Computed values

With hybrid DFT (HSE06), we obtain for a neutral Pd vacancy (VPd) (site 1 of 4) in CuPd₈La₃ (Cm) (36-atom cell) a density of states within about 0.4 eV of the Fermi level of 0.308 states/eV per atom.

With hybrid DFT (HSE06), we obtain for the AlGa₂Ta (100) surface (I4/mmm) (7.6 Å film) (remark: doubtful: it includes the strain energy of another functional's geometry) a surface energy of 1.8 J/m2.

With r2SCAN+D3(BJ), we obtain for Mo3VS6Se2 (Pm) a density of states within about 0.4 eV of the Fermi level of 0.302 states/eV per atom.

With DFT (PBEsol), we obtain for a neutral Se vacancy (VSe) (next to 2 Ac, 3 Na and 1 Y) in YAcNa₂Se₄ (P2/m) (32-atom cell) (remark: doubtful) a net spin moment of the cell of 0.327 μB and a largest spin moment on one atom of 0.028 μB.